{"compound": "Mg2GaO2(BO3)", "space_group": "Pbam", "method": "r2SCAN", "Frohlich binding (hole) [meV]": 538, "Frohlich binding (electron) [meV]": 144}
{"compound": "CaMo2O4", "space_group": "Fd-3m", "method": "r2SCAN+U", "vibrational free energy (50 K) [meV/atom]": 63, "vibrational free energy (100 K) [meV/atom]": 62, "vibrational free energy (200 K) [meV/atom]": 53, "vibrational free energy (298 K) [meV/atom]": 37, "vibrational free energy (600 K) [meV/atom]": -49, "vibrational free energy (1000 K) [meV/atom]": -220}
{"compound": "cubic double perovskite Ba2ZnWO6", "method": "r2SCAN", "Frohlich coupling (hole)": 3.0, "Frohlich coupling (electron)": 3.6}
{"compound": "ZnSnSbAs", "space_group": "R3m", "system": "p-type conduction", "method": "r2SCAN + spin-orbit coupling", "remark": "The undoped crystal's own electrons and holes change the coefficient by 10 μV/K or more up to 10¹⁹ per cm³ at 300 K, up to 10²⁰ at 600 K and up to 10²⁰ at 900 K, and the second set's often at heavier doping and lower temperature too. Those values, of which some even have their sign reversed, hang on the overlap, and on giving electrons and holes the same relaxation time. r2SCAN can close a real gap. HSE06 gives these bands a gap of 0.24 eV", "Seebeck coefficient at 300 K (doping 1e+18 per cm³) [μV/K]": -31, "Seebeck coefficient at 300 K (doping 1e+19 per cm³) [μV/K]": 73, "Seebeck coefficient at 300 K (doping 1e+20 per cm³) [μV/K]": 74}
{"compound": "Nd2SiO4Se", "space_group": "Pbcm", "system": "at 600 kelvin", "method": "r2SCAN", "frequency below which heat is carried (50%) [cm-1]": 58, "frequency below which heat is carried (90%) [cm-1]": 334}
{"compound": "SrMg2P2", "space_group": "P-3m1", "system": "holes", "method": "r2SCAN + spin-orbit coupling", "Seebeck coefficient at 300 K (doping 1e+18 per cm³) [μV/K]": 558, "Seebeck coefficient at 300 K (doping 1e+19 per cm³) [μV/K]": 362, "Seebeck coefficient at 300 K (doping 1e+20 per cm³) [μV/K]": 185, "Seebeck coefficient at 300 K (doping 1e+21 per cm³) [μV/K]": 58}
{"compound": "NaNbO3", "space_group": "R3c", "method": "r2SCAN", "remark": "signs depend on the cell's orientation", "piezoelectric strain coefficient (d15) [pC/N]": 149, "piezoelectric strain coefficient (d22) [pC/N]": 42.7, "piezoelectric strain coefficient (d31) [pC/N]": -0.9, "piezoelectric strain coefficient (d33) [pC/N]": 15.7}
{"compound": "AgAlSiS4", "space_group": "I-4", "system": "at 300 kelvin", "method": "r2SCAN", "median free path (heat carriers) [nm]": 110, "median speed (heat carriers) [km/s]": 2.3, "median lifetime (heat carriers) [ps]": 41}
{"compound": "RbBe2F5", "space_group": "C2", "method": "r2SCAN", "largest longitudinal e [C/m²]": 0.15, "largest longitudinal d [pC/N]": 2.7, "largest shear d [pC/N]": 4.4, "largest longitudinal g [mV m/N]": 68.9, "largest thickness coupling k2 [%]": 1.0, "largest shear thickness coupling k2 [%]": 1.0}
{"compound": "pyrite-type PdSb2", "method": "r2SCAN + spin-orbit coupling", "remark": "The undoped crystal's own electrons and holes change the coefficient by 10 μV/K or more up to 10²¹ per cm³ at 300 K, up to 10²¹ at 600 K and up to 10²¹ at 900 K, and the second set's often at heavier doping and lower temperature too. Those values hang on the overlap, and on giving electrons and holes the same relaxation time. HSE06 gives these bands no gap", "undoped Seebeck coefficient (300 K) [μV/K]": 21, "undoped Seebeck coefficient (600 K) [μV/K]": 28, "undoped Seebeck coefficient (900 K) [μV/K]": 25}
{"compound": "NiPt3Si4", "space_group": "P21/m", "system": "at 600 K", "method": "r2SCAN", "median free path (heat carriers) [nm]": 14, "median speed (heat carriers) [km/s]": 2.2, "median lifetime (heat carriers) [ps]": 5.3}
{"compound": "Ti2Ni2InSb", "space_group": "I-42d", "system": "at 300 K", "method": "r2SCAN", "lattice thermal conductivity within one 100 nm grain (a) [W/(m K)]": 7.5, "lattice thermal conductivity within one 100 nm grain (b) [W/(m K)]": 7.5, "lattice thermal conductivity within one 100 nm grain (c) [W/(m K)]": 6.7}